DFT results

Within r2SCAN+rVV10, MoCl5 adsorbed on a full inhibitor layer of pyrrole (bound by pyrrole + OH* → C4H4N* + H2O; 2.7 per nm²) on amorphous Al2O3 film surface with an areal OH density of 7.2/nm² (cell footprint 1.11 nm²) (remark: not checked against measurements; one patch of a glass that a learned potential made; the slab has a lower form) is found to have an energy of molecular adsorption, with negative values meaning bound of -1.51 eV.